Simulation summary

Crystal  Symmetry  Case  Theory  DOS within ~0.4 eV of E$_F$ [states/eV per atom]
W3AgO8  C2/m  on the lattice of Cr3AgO8  DFT (r2SCAN)  0.314